DFT results

| Crystal | Space group | System | observed | Functional | Remark | Formation energy per atom [eV/atom] |
|---|---|---|---|---|---|---|
| monoclinic Cd₅HgSTe₅ | Cm | - | - | GGA-PBEsol | - | -0.4 |
| tetragonal PbTiO3 | P4mm | - | formation enthalpy = -286.5 kcal/mol (distorted CaTiO3 type, 298 K) | GGA-PBE | doubtful: it includes the strain energy of another functional's geometry | -2.3 |
| tetragonal Bi₂ScAlO₆ (bismuth scandium aluminum oxide) | P4/mmm | - | - | r²SCAN | doubtful: it includes the strain energy of another functional's geometry | -2.2 |
| orthorhombic HfWO₅ (hafnium tungsten oxide) | Pmn2₁ | - | - | LDA | - | -3.0 |
| monoclinic BiGeSbTe₄ | C2/m | - | - | PET-OMat-S (machine-learned potential) | - | 0.0 |
| IrNi5Cu2Al8 | Cmmm | - | - | GGA-PBEsol | - | -0.6 |
| BiSb | Pm-3m | - | - | r²SCAN | - | 0.3 |
| hexagonal dinickel germanide (Ni₂Ge) | P6₃/mmc | - | Ni2Ge (Pnma): formation enthalpy = -111 kJ/mol, or -0.383 eV/atom | LDA | - | -0.3 |
| cubic mercury(II) phosphide (Hg₃P₂) | Pn3̄m | - | - | GGA-PBE | - | 0.5 |
| orthorhombic Co₃Ge₂Ni₂Si₃ | Cmmm | - | - | PBE+D3(BJ) | - | -0.4 |
| trigonal Al₃As₂P | P3m1 | - | - | r²SCAN | - | -0.7 |
| monoclinic intermetallic Zr₂CoCu | Pm | - | - | r²SCAN | doubtful: it includes the strain energy of another functional's geometry | -0.2 |
| monoclinic Mo₃FeN₄ (molybdenum iron nitride) | P2/m | - | - | SevenNet-0 (machine-learned potential) | - | -0.4 |
| monoclinic Sc₃InGaN₅ (scandium indium gallium nitride) | Cm | - | - | GGA-PBE | doubtful: it includes the strain energy of another functional's geometry | -1.1 |
| GaAl4As3Sb2 | R3m | - | - | GGA-PBE | doubtful: it includes the strain energy of another functional's geometry | -0.3 |
| CdPb5S6 | Cmm2 | - | - | rev-vdW-DF2 | - | -0.5 |
| hexagonal W₂MoReS₈ (tungsten molybdenum rhenium sulfide) | P6̄m2 | - | - | optB88-vdW | doubtful: it includes the strain energy of another functional's geometry | -1.0 |
| PtSe₂Te₂Zr | - | 2D form | - | MACE-MPA-0 (machine-learned potential) | - | -0.7 |
| orthorhombic intermetallic YScCo₂Ga₁₀ | Pmmm | - | - | PET-OMat-S (machine-learned potential) | - | -0.4 |
| rhombohedral intermetallic AuAg | R3̄m | - | Ag0.5Au0.5 (alloy, Fm-3m): formation enthalpy = -0.95 kcal/mol (solid solution) | PET-OMAD-S (machine-learned potential) | - | 0.0 |
| orthorhombic GePdPtSi | Pmn2₁ | - | - | rev-vdW-DF2 | doubtful: it includes the strain energy of another functional's geometry | -0.5 |
| hexagonal B₅N₆Sb | P6̄m2 | - | - | rVV10 | - | 0.7 |
| Ni2AgSn | Fm-3m | - | - | LAK | - | 0.1 |
| trigonal Mo₄SeTe₇ | P3m1 | - | - | GGA-PBEsol | doubtful: it includes the strain energy of another functional's geometry | -0.3 |